Calculated properties

underdense amorphous InGaZnO4 of density 5.53 g/cm³, Ga atom (neighbours O at 1.84, 1.85 and 1.86 Å; nearest metal Zn at 3.15 Å; 1.89 Å from the defect) with the most spin in its sphere at an O vacancy (charge +1; the missing O was bonded to 2 In and 1 Ga; nearest metals Ga at 1.9 Å, In at 1.9 Å, In at 2.5 Å, Zn at 3.2 Å and In at 3.5 Å) by HSE06 on r²SCAN geometries (remark: a learned potential made the glass; this form is never the stable one in HSE06) -> local s spin magnetization inside the PAW sphere 0.054 electrons, p-orbital spin population in the atom's PAW sphere 0.071 electrons, local d spin magnetization in the PAW sphere 0.016 electrons